According to r²SCAN+U, MoV$_3$O$_6$ [Pna2$_1$] has an incompressibility of 176 GPa.

According to DFT (r2SCAN), the (100) surface of Rb2Au5In3 [Ibam] has an E$_{surf}$ of 0.43 J/m2.

According to DFT (r2SCAN), Mg$_{23}$Ce$_6$Si [Fm$\bar{3}$m] (remark: the magnetic order is undecided) has a highest magnetic moment on any atom of 1.04 μB, a μ_0M_s of 0.12 T, an absolute spin polarisation at the Fermi level of 17 % and an energy of the lowest non-ferromagnetic order relative to the ferromagnetic state of 1 meV per magnetic atom.

At the DFT (r2SCAN) level, the (0001) facet of ilmenite NaSbO$_3$ shows an E$_{surf}$ of 0.35 J/m2.

According to DFT (r2SCAN), Mo3Ni3C [Fd-3m] has a shear modulus μ of 121 GPa and an elastic modulus of 318 GPa.

At the DFT (r2SCAN) level, MgNa$_6$Cl$_8$ [Fm$\bar{3}$m] shows a formation energy from the elements of -2.12 eV/atom.

According to hybrid DFT (HSE06), IrSbSe$_4$ [Pnma] has a calculated E$_g$^dir of 0.58 eV and a calculated band gap in the presence of spin-orbit coupling of 0.53 eV.

At the DFT (r2SCAN) level, the (113) facet of RhZr$_5$ [Cmcm] shows an E$_{surf}$ of 1.79 J/m2.

At the derived from r²SCAN and from the RPA on formation and cohesion (on r²SCAN's orbitals) level, Bi2O3 [P-421c] shows an absolute difference between the RPA and DFT formation energies of 0.015 eV/atom.

According to DFT-PBEsol, the (01$\bar{1}$5) facet of digenite (Cu$_9$S$_5$) (remark: perhaps lowered by a distortion) has an E$_{surf}$ of 0.26 J/m2.

According to DFT (r2SCAN), V7W [R-3m] has a formation energy from the elements of -0.02 eV/atom.

At the r²SCAN+rVV10 level, Ca3SbP [Pm-3m] shows a mean atomic volume of 30.7 Å^3/atom.